## ZrHfO4 (space group No. 7), W–N defect pair (W(Hf)–N(O)), polar orthorhombic phase, Hf and Zr in alternate (001) planes, charge -1, spin 1, on the O site with 2 Hf and 2 Zr at a mean 2.19 Å, about C1 symmetry
PBEsol on HSE06 geometries results
net spin on all the Hf atoms: 0.06 electrons
net spin on all the N atoms: 0.08 electrons
net spin on all the O atoms: 0.39 electrons
net spin on all the W atoms: 1.33 electrons
net spin on all the Zr atoms: 0.14 electrons

## m-HfO2, Sn–N defect pair (Sn(Hf)–N(O)), net charge +2, electron spin 1/2, host O site with 3 bonds to Hf averaging 2.08 Å, symmetry close to C1
DD-PBE0 on HSE06 geometries results
net spin on all the Hf atoms: 0.01 electrons
net spin on all the N atoms: 0.78 electrons
net spin on all the O atoms: 0.21 electrons
net spin on all the Sn atoms: 0.00 electrons